## Ti2Rh in I4/mmm
AM05 results
density of states within about 0.4 eV of the Fermi level: 0.664 states/eV per atom

## Pt7Al in Fm-3m, Va(Pt)^{×} center (next to 12 Pt), 32-atom simulation cell
SOGGA results
density of states within about 0.4 eV of the Fermi level: 1.026 states/eV per atom

## Ca2YPt9 in C2/m, Sr substituting for Ca, 1 in 6
r2SCAN+D3(BJ) results
density of states within about 0.4 eV of the Fermi level: 0.584 states/eV per atom

## ordered NbS0.5Se1.5 in P-6m2
r2SCAN+D3(BJ) results
density of states within about 0.4 eV of the Fermi level: 0.709 states/eV per atom

## Ca4Au5Si3 in Cm, Va(Au)^{×} center (site 3 of 5), 36-atom simulation cell
mBEEF results
remark: doubtful: the average over energy may be far from the value at the Fermi level itself, and can even change the other way
density of states within about 0.4 eV of the Fermi level: 0.312 states/eV per atom

## Sr2Cu in C2/m
GGA-PBEsol results
density of states within about 0.4 eV of the Fermi level: 0.820 states/eV per atom

## Ta2CN in P-6m2, Va(C)^{×} center, 36-atom simulation cell
r²SCAN results
density of states within about 0.4 eV of the Fermi level: 0.475 states/eV per atom

## NiAs-type CoSb in P6_3/mmc
TM results
density of states within about 0.4 eV of the Fermi level: 0.707 states/eV per atom

## Au4In2Sb in P2_1/m, Va(Au)^{×} center (7-fold site), 28-atom simulation cell
mBEEF results
density of states within about 0.4 eV of the Fermi level: 0.391 states/eV per atom

## AgCuAl6 in Fm-3m, Al(Cu)^{×} center, 32-atom simulation cell
MS-PBEl results
density of states within about 0.4 eV of the Fermi level: 0.392 states/eV per atom

## La4Ga3Sn in Pmm2, Va(La)^{×} center (next to 5 Ga and 2 Sn), 32-atom simulation cell
r²SCAN results
density of states within about 0.4 eV of the Fermi level: 0.836 states/eV per atom

## A15 Nb3Te, N(Te) center, 1 out of 8
HSE12s results
density of states within about 0.4 eV of the Fermi level: 0.409 states/eV per atom